According to r2SCAN+rVV10//rev-vdW-DF2, Ru(0001): cyclo[CH(O)CHCHCHCHCH]* → cyclo[CCHCH(O)CHCHCH]* + H* (remark: not checked against measurements) has a reaction energy (each species adsorbed separately) of 0.29 eV.
According to rev-vdW-DF2//r2SCAN+rVV10, the reaction MoO2Cl2 → MoO2Cl* + Cl* at a full inhibitor layer of pyrrole (bound by pyrrole → C4H4N* + ½ H2; 4.6 per nm²), less one molecule per cell, on bare Mo(110) slab (1.54 nm² cell) (remark: not checked against measurements; the inhibitors move aside, over an unknown barrier) has a reaction energy (from the separated reactants to the adsorbed products) of -2.00 eV.